DFT results

## clean Ir(111), ordered monolayer of the phosphonic acid C8H19O3P (R-PO(OH)2 → RPO3H* + ½ H2, R = octyl), 3.93 molecules per nm², 1 per cell
rev-vdW-DF2 results
remark: not checked against measurements
bare-surface work function Φ0: 5.78 eV

## clean Cu(111), ordered monolayer of the thiol C18H38S (R-SH → RS* + ½ H2, R = octadecyl), 5.21 molecules per nm², 2 per cell
optB88-vdW on rev-vdW-DF2 geometries results
remark: not checked against measurements; noisy by about 0.05 eV
bare-surface work function Φ0: 5.11 eV

## clean Mo(110), ordered monolayer of the thiol C12H23F3S (R-SH → RS* + ½ H2, R = 12,12,12-trifluorododecyl), 4.77 molecules per nm², 1 per cell
optB88-vdW on rev-vdW-DF2 geometries results
remark: not checked against measurements; noisy by about 0.05 eV
bare-surface work function Φ0: 4.85 eV

## clean Ag(111), ordered monolayer of the thiol C12H10S (R-SH → RS* + ½ H2, R = biphenyl-4-yl), 4.63 molecules per nm², 2 per cell
optB88-vdW on rev-vdW-DF2 geometries results
remark: not checked against measurements; noisy by about 0.05 eV
bare-surface work function Φ0: 4.78 eV

## clean Au(111), ordered monolayer of the thiol C10H5F17S (R-SH → RS* + ½ H2, R = 1H,1H,2H,2H-perfluorodecyl), 3.43 molecules per nm², 1 per cell
BEEF-vdW on rev-vdW-DF2 geometries results
remark: not checked against measurements; without the herringbone reconstruction
bare-surface work function Φ0: 5.37 eV

## clean W(110), ordered monolayer of the carboxylic acid C11H5F17O2 (R-COOH → RCOO* + ½ H2, R = 1H,1H,2H,2H-perfluorodecyl), 2.36 molecules per nm², 1 per cell
optB88-vdW on rev-vdW-DF2 geometries results
remark: not checked against measurements; noisy by about 0.05 eV
bare-surface work function Φ0: 5.06 eV

## clean Ru(0001), ordered monolayer of the alkyne C6H10 (R-C≡CH → RCC* + ½ H2, R = butyl), 5.29 molecules per nm², 1 per cell
optB88-vdW on rev-vdW-DF2 geometries results
remark: not checked against measurements; noisy by about 0.05 eV
bare-surface work function Φ0: 5.32 eV

## clean Rh(111), ordered monolayer of the phosphonic acid C12H27O3P (R-PO(OH)2 → RPO3H* + ½ H2, R = dodecyl), 3.22 molecules per nm², 1 per cell
optB88-vdW on rev-vdW-DF2 geometries results
remark: not checked against measurements; noisy by about 0.05 eV
bare-surface work function Φ0: 5.47 eV